Calculated properties

HSE06@PBE predicts that a free-standing 2D crystal of GeSe (+6% uniaxial strain along the shortest lattice vector, other dimensions fixed) has an E$_{vac}$ − E$_{VBM}$ of 5.0 eV.